According to DFT-r2SCAN, double perovskite LiLa2RuO6 has a mean spins with what they induce (Ru) of 3 μB.
At the r²SCAN+U level, Sr2La2CoW2O12 in R-3m shows a mean spins with what they induce (Co) of 3 μB.
According to DFT-r2SCAN, Bi2MnPdO6 in R3 has a mean spins with what they induce (Mn) of 4.84 μB.
At the DFT-r2SCAN level, LiCrHfSe4 in P2/m shows a mean spins with what they induce (Cr) of 3 μB.